Simulation summary

GGA-PBEsol run on cubic NbMo (space group Fd-3m), (111) slab, 11.1 Å film finished: surface energy γ = 3.15 J/m2
GGA-PBEsol run on orthorhombic Hf4Zr3Ti (space group Pmn2_1) finished: volume per atom = 21.3 Å³/atom
PBEsol+DMFT run on hexagonal SrRuO3 (space group P6_3/mmc) finished: largest paramagnetic-state d-shell local moment at long times = 0.689 Bohr magnetons, max. instantaneous d moment = 1.643 Bohr magnetons, quasi-particle mass in units of the bare band mass = 1.777
MGGAC run on rhombohedral NaClF2 (space group R-3m), (10-10) slab, 8.6 Å film finished: EA = 4.82 eV
GGA-PBEsol run on rhombohedral Ba4Zn3 (space group R-3m) finished: average DOS within approximately ±0.4 eV of the Fermi level = 1.032 states/eV per atom
GGA-PBEsol run on tetragonal Ag3Cu (space group P4/nmm), (100) slab, 7.1 Å film finished: vacuum work function = 4.33 eV
optPBE-vdW run on SnSi7C8 (space group Pmm2) finished: ΔEf = -0.10 eV/atom
GGA-PBEsol run on orthorhombic Ta11Ru (space group Immm), (001) slab, 13.7 Å film finished: surface energy γ = 2.78 J/m2